compound, symmetry, case, functional, remark, result
amorphous In-Zn mixed oxide with a molar In-to-Zn ratio of 1:2, -, "Zn atom (neighbours O at 1.98, 1.99, 1.99 and 2.08 Å; H at 1.83 Å; nearest metal Zn at 2.91 Å; 1.83 Å from the defect) at interstitial H (charge -1; as H on metal; nearest metals Zn at 1.8 Å, In at 1.9 Å, In at 2.3 Å, Zn at 2.8 Å and Zn at 3.2 Å)", HSE06 ΔSCF on r2SCAN geometries, "not checked against measurements; a learned potential made the glass; usually not the lowest form at this charge; includes a lasting rearrangement of the glass; without the cell's charged background, about 0.2 eV higher per unit of positive charge", core-level Zn 2p binding-energy shift (relative to its element's mean in the defect-free film) -0.13 eV
MoN, Pnma, Be on Mo's site, r²SCAN, "not checked against measurements; the perfect host can distort, which makes this less sure", solution energy (against bulk Be and bulk Mo) 0.43 eV